{"compound": "amorphous SiO2 surface model (OH coverage = 4.1 nm⁻²)", "system": "gain peak (mostly the rock of CH3 bonded to O) in the infrared difference spectrum (after less before, reacting groups only, field normal to the surface, 20 cm-1 line width) of the step O-H* + SiPh(OMe)3 → O-SiPh(OMe)2* + MeOH, supercell cross-section 1.5 nm²", "method": "r2SCAN+rVV10", "remark": "not checked against measurements; one small patch, and a learned potential made the glass; the product may have lower forms", "IR intensity gained per cell (single-line equivalent at equal height) [km/mol]": 28}
{"compound": "bare Si(001) slab with the (2×1) reconstruction", "system": "gain peak (mostly the symmetric Si-H stretch of SiH2 bonded to two Ge) in the infrared difference spectrum (after less before, reacting groups only, field normal to the surface, 20 cm-1 line width) of the step SiH2(g) → SiH2* (at neighbouring atoms of two dimers in one row (bare Ge and bare Ge)), supercell cross-section 2.4 nm²", "method": "r2SCAN+rVV10", "remark": "not checked against measurements; this method's intensities are noisy on Si and Ge, and weak ones by twofold or more; the product may have lower forms", "IR intensity gained per cell (single-line equivalent at equal height) [km/mol]": 34}